Relaxed structures from a DFT study of Sb on As's site at the As core of the 90° Shockley partial in GaAs (F-43m)

They can include metastable forms and reference structures, such as a clean host or a free molecule. Learned potentials proposed many of the starting structures, and made any amorphous part.

The defect in the dipole's cell (As287Ga288Sb), relaxed in r2SCAN:
576
Lattice="19.6274 -19.6999 0.0151 21.968 19.6999 -0.0305 0 0 16.0337" pbc="T T T"
Ga 22.723 -15.998 0.01
As 15.68 -13.529 0.01
As 22.622 -13.542 0.007
Ga 18.003 -12.709 0.012
As 10.982 -10.247 0.022
As 17.97 -10.249 0.008
Ga 20.291 -9.434 0.006
As 20.325 -6.975 0.006
As 27.188 -7.006 0
Ga 22.642 -6.153 0.003
Ga 29.489 -6.227 0.02
Ga 8.596 -6.112 0.017
Ga 15.705 -6.138 0.001
As 29.532 -3.777 0.015
As 8.504 -3.657 0.017
As 22.764 -3.692 0.001
Ga 3.811 -2.864 0.014
Ga 18.191 -2.868 0.001
Ga 25.084 -2.864 -0.006
As 18.534 -0.424 0.001
Ga 1.11 0.416 0.021
As 35.439 2.826 0.004
As 21.142 2.871 -0.003
As 14.36 2.998 -0.01
Ga 16.642 3.748 0
Ga 23.472 3.709 -0.005
Ga 37.754 3.712 -0.012
As 30.601 6.114 0.029
As 16.711 6.183 0.005
As 23.582 6.164 -0.002
Ga 19.004 6.99 -0.002
Ga 25.911 6.979 0.003
Ga 32.94 6.964 0
As 12.133 9.407 -0.014
As 19.023 9.436 0.002
As 25.947 9.44 -0.001
Ga 14.43 10.199 0.025
Ga 21.32 10.265 -0.006
Ga 28.272 10.268 0.01
As 21.281 12.72 -0.01
As 28.246 12.73 -0.006
Ga 16.687 13.462 -0.013
Ga 23.583 13.545 -0.013
As 23.474 16 -0.022
Ga 18.851 16.801 -0.025
As 3.45 -0.414 0.077
Ga 7.91 0.397 0.057
Ga 30.582 3.627 0.081
As 14.404 12.638 0.065
Ga 31.85 -3.129 0.184
Ga 13.888 0.616 0.269
Sb 32.396 -0.603 0.72
Ga 11.644 0.607 1.302
As 34.83 -0.616 1.784
Ga 12.18 -6.047 1.943
As 12.242 -3.566 1.851
Ga 24.323 0.428 1.934
As 10.97 2.929 1.895
Ga 8.704 7.006 1.945
As 16.981 -16.815 2.011
Ga 19.287 -15.985 2.015
As 19.171 -13.532 2.012
As 26.046 -13.508 1.988
Ga 14.473 -12.741 2.016
Ga 21.477 -12.715 2.009
As 14.467 -10.259 2.009
As 21.44 -10.26 2.007
As 28.306 -10.262 1.989
Ga 30.615 -9.514 2.002
Ga 9.818 -9.383 2.03
Ga 16.803 -9.431 2.014
Ga 23.741 -9.435 2.007
As 30.607 -7.087 2.009
As 16.841 -6.963 2.019
As 23.767 -6.982 2.006
As 9.829 -6.892 2.016
Ga 19.178 -6.152 2.012
Ga 26.071 -6.176 2.002
As 5.025 -3.667 2.026
As 19.306 -3.692 2.017
As 26.163 -3.717 2.001
Ga 35.124 -3.046 2.014
Ga 21.642 -2.858 2.002
Ga 28.466 -2.927 2.019
Ga 14.685 -2.808 1.979
As 28.755 -0.461 1.976
As 21.969 -0.41 1.984
Ga 17.5 0.41 2.031
Ga 39.278 0.431 1.97
As 4.238 2.871 1.998
As 17.717 2.867 2.004
As 24.636 2.874 1.989
Ga 34.153 3.575 2.016
Ga 20.019 3.698 2.004
Ga 27.008 3.673 2.001
Ga 6.493 3.751 1.96
Ga 13.212 3.817 1.968
As 27.088 6.143 2.002
As 34.101 6.077 1.997
As 13.271 6.235 2.001
As 20.128 6.153 2.003
Ga 15.575 6.98 2.009
Ga 22.435 6.988 2.003
Ga 29.434 6.954 2.039
As 15.582 9.415 2.024
As 22.472 9.446 2.001
As 29.462 9.44 2.014
Ga 17.87 10.239 2.007
Ga 24.786 10.274 2.001
As 17.831 12.687 2.004
As 24.761 12.734 1.995
Ga 20.116 13.524 1.995
Ga 27.079 13.573 2.001
As 20.004 15.978 1.982
Ga 22.284 16.817 1.98
As 21.962 19.274 1.984
Ga 32.897 -6.32 2.122
Ga 7.346 -2.79 2.063
As 15.211 -0.399 2.06
Ga 4.651 0.424 2.065
As 32.866 -3.891 2.236
As 7.033 -0.338 2.202
As 31.687 2.812 2.158
Ga 30.954 0.467 2.579
As 11.757 -0.361 3.632
Ga 11.193 -2.749 3.913
As 38.102 -0.428 3.928
Ga 27.61 0.41 3.927
Ga 35.735 0.422 3.9
Ga 9.859 3.798 3.923
As 9.847 6.23 3.941
As 20.44 -16.823 4.017
Ga 22.733 -15.995 4.02
As 15.679 -13.538 4.015
As 22.619 -13.545 4.014
Ga 18.002 -12.716 4.015
Ga 24.911 -12.724 4.007
As 10.982 -10.254 4.027
As 17.972 -10.258 4.013
As 24.865 -10.277 4.008
Ga 27.161 -9.481 3.997
Ga 13.306 -9.382 4.005
Ga 20.291 -9.441 4.011
As 20.326 -6.984 4.011
As 27.157 -7.047 4.006
As 13.325 -6.895 3.983
Ga 29.466 -6.337 4.01
Ga 22.638 -6.156 4.008
Ga 15.682 -6.107 4.021
Ga 8.674 -5.997 4.027
As 29.455 -3.919 4.003
As 36.244 -3.779 4.038
As 22.755 -3.7 4.005
As 15.779 -3.642 4.03
As 8.701 -3.491 4.03
Ga 3.785 -2.875 4.018
Ga 25.067 -2.878 4.001
Ga 18.161 -2.849 4.017
As 3.446 -0.421 4.017
As 25.321 -0.423 3.985
Ga 1.13 0.422 3.994
Ga 14.055 0.395 4.047
Ga 20.869 0.421 4.023
As 28.142 2.834 4.033
As 14.286 2.868 3.956
As 21.154 2.872 4.004
As 35.422 2.861 4.001
As 7.575 2.997 3.989
Ga 16.58 3.68 4.002
Ga 23.484 3.705 3.997
Ga 37.758 3.705 3.979
As 16.682 6.135 4.011
As 23.596 6.166 4.001
Ga 12.137 7.011 4.003
Ga 18.98 6.959 4.006
Ga 25.925 6.992 4.003
Ga 32.942 6.954 4.01
As 12.13 9.438 4.01
As 19.011 9.412 4.006
As 25.969 9.462 4.001
Ga 14.441 10.182 4.04
Ga 21.308 10.251 4.005
Ga 28.3 10.308 4.01
As 21.272 12.706 3.999
As 28.306 12.791 3.999
Ga 16.693 13.472 4.023
Ga 23.572 13.534 3.996
As 23.456 15.988 3.986
Ga 18.856 16.816 3.984
As 18.522 -0.407 4.075
Ga 30.557 3.651 4.149
As 30.59 6.127 4.082
As 14.428 12.609 4.083
Ga 31.665 -3.046 4.232
Ga 8.072 0.608 4.288
As 31.123 -0.642 4.818
Ga 10.311 0.598 5.326
As 28.818 -0.625 5.784
As 34.775 -0.478 5.925
Ga 39.268 0.422 5.934
As 10.941 2.921 5.905
As 16.963 -16.823 6.017
Ga 19.275 -15.995 6.02
As 19.163 -13.539 6.022
As 26.045 -13.505 6.025
Ga 14.511 -12.697 6.019
Ga 21.471 -12.723 6.02
As 21.432 -10.268 6.018
As 28.309 -10.262 6.001
As 14.486 -10.23 6.006
Ga 30.61 -9.487 6.029
Ga 9.818 -9.386 6.031
Ga 16.818 -9.421 6.016
Ga 23.733 -9.446 6.01
As 30.604 -7.056 6.037
As 16.854 -6.963 6.01
As 23.753 -6.996 6.014
As 9.829 -6.896 6.029
Ga 19.188 -6.152 6.014
Ga 26.057 -6.208 6.012
Ga 12.176 -6.049 6.008
As 26.119 -3.762 6.013
As 5 -3.696 6.014
As 19.314 -3.697 6.01
As 12.23 -3.563 6.005
Ga 28.416 -3.033 5.991
Ga 21.648 -2.865 6.011
Ga 35.081 -2.943 6.016
Ga 7.307 -2.809 6.013
As 21.975 -0.417 6.022
Ga 24.286 0.442 6.007
As 4.235 2.877 6.012
As 17.696 2.862 6.011
As 24.615 2.886 6.012
Ga 13.232 3.709 5.97
Ga 20.012 3.686 6.005
Ga 26.969 3.706 6.007
Ga 34.239 3.698 6.04
Ga 6.5 3.755 6.018
As 20.123 6.146 6.009
As 13.258 6.158 5.991
As 27.074 6.167 6.017
As 34.156 6.16 6.012
Ga 8.71 6.999 5.963
Ga 15.556 6.951 6.018
Ga 22.433 6.977 6.005
As 15.577 9.392 6.04
As 22.469 9.435 6.006
As 29.454 9.465 6.026
Ga 17.87 10.215 6.013
Ga 24.783 10.26 6.005
As 17.844 12.66 6.013
As 24.751 12.718 5.998
Ga 20.119 13.527 6.003
Ga 27.066 13.551 5.996
As 20.011 15.985 5.991
Ga 22.292 16.826 5.991
As 21.987 19.286 5.969
Ga 32.899 -6.293 6.088
Ga 14.641 -2.78 6.056
As 6.752 -0.4 6.093
Ga 4.473 0.414 6.054
Ga 17.324 0.418 6.072
Ga 29.414 6.992 6.057
As 32.867 -3.856 6.163
As 14.931 -0.331 6.197
As 31.91 2.837 6.151
Ga 32.551 0.454 6.468
As 10.201 -0.387 7.635
Ga 10.816 -2.773 7.912
As 25.49 -0.42 7.943
Ga 27.874 0.423 7.906
Ga 35.93 0.389 7.881
Ga 9.874 3.768 7.925
As 20.434 -16.824 8.026
Ga 22.726 -15.996 8.026
As 15.681 -13.529 8.027
As 22.625 -13.539 8.024
Ga 18.004 -12.708 8.028
Ga 24.908 -12.68 8.016
As 10.981 -10.246 8.039
As 17.97 -10.248 8.025
As 24.879 -10.237 8.016
Ga 13.315 -9.412 8.015
Ga 20.29 -9.434 8.023
Ga 27.184 -9.44 8.005
As 20.324 -6.975 8.023
As 27.202 -6.992 8.016
As 13.355 -6.94 7.991
Ga 22.641 -6.153 8.02
Ga 29.506 -6.204 8.035
Ga 8.596 -6.111 8.034
Ga 15.704 -6.138 8.018
As 36.23 -3.795 8.002
As 8.504 -3.656 8.033
As 15.831 -3.683 8.013
As 22.76 -3.693 8.019
As 29.562 -3.745 8.029
Ga 3.813 -2.864 8.031
Ga 18.19 -2.868 8.019
Ga 25.078 -2.864 8.012
As 18.53 -0.424 8.02
As 38.229 -0.436 7.964
Ga 1.117 0.418 8.039
Ga 20.848 0.423 8.006
As 35.447 2.827 8.021
As 7.63 2.878 7.998
As 21.139 2.871 8.015
As 28.18 2.861 7.985
As 14.36 2.997 8.007
Ga 16.642 3.745 8.017
Ga 23.468 3.711 8.014
Ga 37.76 3.713 8.004
As 30.599 6.114 8.047
As 9.842 6.203 7.961
As 16.713 6.179 8.022
As 23.58 6.165 8.016
Ga 12.139 6.976 7.992
Ga 19.005 6.988 8.016
Ga 25.908 6.982 8.021
Ga 32.938 6.965 8.017
As 12.134 9.407 8.003
As 19.026 9.434 8.02
As 25.946 9.442 8.016
Ga 14.43 10.2 8.04
Ga 21.321 10.263 8.011
Ga 28.269 10.274 8.029
As 21.283 12.718 8.007
As 28.245 12.735 8.011
Ga 16.689 13.462 8.006
Ga 23.585 13.544 8.005
As 23.477 15.999 7.995
Ga 18.852 16.799 7.995
As 3.455 -0.413 8.095
Ga 7.911 0.398 8.073
Ga 30.583 3.628 8.099
As 14.405 12.641 8.08
Ga 31.873 -3.015 8.223
Ga 13.889 0.616 8.286
As 32.434 -0.625 8.74
Ga 11.645 0.607 9.319
As 34.727 -0.615 9.761
As 12.242 -3.565 9.869
As 10.97 2.928 9.911
As 16.986 -16.814 10.026
Ga 19.291 -15.983 10.031
As 19.173 -13.531 10.028
As 26.047 -13.507 10.005
Ga 14.473 -12.74 10.032
Ga 21.479 -12.714 10.026
As 14.467 -10.259 10.026
As 21.441 -10.259 10.024
As 28.307 -10.261 10.005
Ga 30.616 -9.513 10.017
Ga 9.817 -9.381 10.046
Ga 16.803 -9.431 10.031
Ga 23.743 -9.434 10.023
As 30.606 -7.085 10.024
As 16.841 -6.963 10.036
As 23.769 -6.981 10.022
As 9.829 -6.891 10.033
Ga 19.178 -6.152 10.029
Ga 26.073 -6.175 10.017
Ga 12.18 -6.046 9.96
As 5.027 -3.666 10.044
As 19.305 -3.692 10.035
As 26.164 -3.718 10.015
Ga 35.109 -3.035 10.023
Ga 21.641 -2.858 10.02
Ga 28.467 -2.931 10.026
Ga 14.685 -2.808 9.996
As 28.778 -0.473 9.961
As 21.968 -0.409 10.005
Ga 24.321 0.429 9.956
Ga 39.282 0.433 9.981
As 4.239 2.872 10.015
As 17.717 2.866 10.022
As 24.634 2.875 10.006
Ga 34.155 3.577 10.023
Ga 20.018 3.698 10.023
Ga 27.005 3.675 10.016
Ga 6.494 3.752 9.977
Ga 13.212 3.816 9.985
As 27.087 6.145 10.018
As 34.101 6.078 10.011
As 13.271 6.235 10.017
As 20.128 6.153 10.021
Ga 8.705 7.008 9.961
Ga 15.576 6.977 10.024
Ga 22.434 6.988 10.021
As 15.584 9.412 10.037
As 22.472 9.446 10.019
As 29.461 9.444 10.029
Ga 17.871 10.238 10.024
Ga 24.786 10.275 10.019
As 17.833 12.686 10.022
As 24.762 12.734 10.013
Ga 20.118 13.523 10.012
Ga 27.079 13.575 10.019
As 20.007 15.976 9.998
Ga 22.287 16.817 9.996
As 21.965 19.274 9.998
Ga 32.892 -6.309 10.126
Ga 7.348 -2.79 10.081
As 15.21 -0.399 10.078
Ga 4.655 0.424 10.081
Ga 17.499 0.41 10.051
As 31.704 2.777 10.147
Ga 29.432 6.96 10.053
As 32.859 -3.877 10.244
As 7.036 -0.337 10.219
Ga 31.022 0.401 10.45
As 11.755 -0.361 11.649
Ga 11.193 -2.749 11.93
As 38.094 -0.429 11.925
Ga 27.649 0.406 11.927
Ga 35.719 0.416 11.891
Ga 9.859 3.798 11.94
As 20.441 -16.823 12.034
Ga 22.734 -15.995 12.037
As 15.679 -13.539 12.031
As 22.62 -13.544 12.031
Ga 18.003 -12.716 12.03
Ga 24.911 -12.723 12.024
As 10.983 -10.254 12.043
As 17.973 -10.257 12.03
As 24.866 -10.277 12.024
Ga 27.161 -9.481 12.014
Ga 13.307 -9.382 12.022
Ga 20.292 -9.44 12.028
As 20.328 -6.983 12.027
As 27.158 -7.047 12.021
As 13.325 -6.894 12
Ga 29.467 -6.338 12.027
Ga 22.641 -6.154 12.024
Ga 15.682 -6.107 12.038
Ga 8.674 -5.997 12.045
As 29.459 -3.92 12.013
As 36.238 -3.768 12.048
As 22.76 -3.698 12.02
As 15.779 -3.641 12.047
As 8.701 -3.491 12.048
Ga 3.786 -2.875 12.035
Ga 25.073 -2.875 12.016
Ga 18.161 -2.849 12.036
As 3.449 -0.421 12.032
As 25.348 -0.421 11.994
Ga 1.135 0.423 12.007
Ga 20.87 0.421 12.042
As 28.149 2.834 12.041
As 14.285 2.868 11.973
As 21.154 2.872 12.022
As 35.421 2.86 12.008
As 7.575 2.997 12.006
Ga 16.58 3.681 12.019
Ga 23.485 3.705 12.014
Ga 37.759 3.703 11.992
As 16.681 6.135 12.028
As 9.847 6.229 11.957
As 23.596 6.166 12.019
Ga 12.137 7.012 12.019
Ga 18.98 6.959 12.023
Ga 25.925 6.992 12.019
Ga 32.942 6.954 12.023
As 12.129 9.439 12.025
As 19.011 9.412 12.023
As 25.97 9.462 12.018
Ga 14.441 10.18 12.048
Ga 21.308 10.25 12.022
Ga 28.3 10.308 12.027
As 21.272 12.706 12.016
As 28.307 12.791 12.017
Ga 16.69 13.48 12.034
Ga 23.573 13.533 12.013
As 23.458 15.987 12.002
Ga 18.854 16.816 11.995
As 18.523 -0.406 12.094
Ga 14.053 0.395 12.064
Ga 30.563 3.64 12.129
As 30.593 6.119 12.081
As 14.428 12.607 12.083
Ga 31.672 -3.053 12.244
Ga 8.073 0.608 12.306
As 31.155 -0.642 12.747
Ga 10.31 0.598 13.344
As 28.864 -0.621 13.784
As 34.79 -0.469 13.932
Ga 39.269 0.424 13.937
As 10.941 2.921 13.922
As 16.96 -16.822 14.032
Ga 19.274 -15.995 14.037
As 19.162 -13.54 14.038
As 26.044 -13.507 14.042
Ga 14.515 -12.693 14.035
Ga 21.471 -12.723 14.037
As 21.432 -10.267 14.035
As 28.307 -10.266 14.018
As 14.488 -10.227 14.023
Ga 30.608 -9.491 14.045
Ga 9.818 -9.388 14.047
Ga 16.82 -9.42 14.032
Ga 23.733 -9.445 14.027
As 16.857 -6.961 14.027
As 23.755 -6.995 14.03
As 9.829 -6.898 14.046
Ga 19.19 -6.151 14.03
Ga 26.059 -6.205 14.027
Ga 12.176 -6.049 14.025
As 26.128 -3.757 14.027
As 5 -3.697 14.031
As 19.318 -3.696 14.026
As 12.23 -3.563 14.022
Ga 28.427 -3.028 13.999
Ga 21.653 -2.863 14.027
Ga 35.073 -2.941 14.031
Ga 7.307 -2.81 14.031
As 21.988 -0.417 14.036
Ga 24.305 0.439 14.016
As 4.234 2.876 14.03
As 17.696 2.863 14.029
As 24.62 2.884 14.026
Ga 13.232 3.71 13.987
Ga 20.012 3.687 14.022
Ga 26.975 3.703 14.017
Ga 34.246 3.708 14.048
Ga 6.499 3.753 14.035
As 20.123 6.146 14.026
As 13.257 6.159 14.007
As 27.077 6.164 14.031
As 34.161 6.167 14.027
Ga 8.709 6.996 13.979
Ga 15.555 6.954 14.034
Ga 22.433 6.977 14.022
As 22.469 9.435 14.024
As 29.456 9.457 14.039
Ga 17.868 10.218 14.028
Ga 24.783 10.259 14.022
As 17.84 12.664 14.025
As 24.751 12.718 14.016
Ga 20.117 13.528 14.018
Ga 27.066 13.55 14.014
As 20.008 15.986 14.004
Ga 22.291 16.826 14.005
As 21.988 19.286 13.977
As 30.6 -7.062 14.054
Ga 32.903 -6.319 14.094
Ga 14.641 -2.78 14.074
As 6.752 -0.401 14.111
Ga 4.472 0.414 14.071
Ga 17.323 0.419 14.089
As 31.905 2.879 14.135
Ga 29.419 6.982 14.065
As 15.575 9.395 14.054
As 32.873 -3.892 14.159
As 14.931 -0.331 14.215
Ga 32.561 0.515 14.355
As 10.2 -0.387 15.653
Ga 10.816 -2.774 15.929
Ga 27.897 0.424 15.923
Ga 35.955 0.393 15.894
Ga 9.873 3.768 15.942
As 20.431 -16.826 16.043
Ga 24.904 -12.685 16.033
As 24.873 -10.243 16.033
Ga 27.177 -9.451 16.022
Ga 13.316 -9.411 16.032
As 13.356 -6.94 16.007
As 36.229 -3.794 16.015
As 15.832 -3.682 16.029
As 25.506 -0.421 15.957
As 38.247 -0.433 15.97
Ga 20.853 0.422 16.018
As 7.63 2.878 16.015
As 28.183 2.862 16
As 9.841 6.202 15.978
Ga 12.139 6.976 16.009
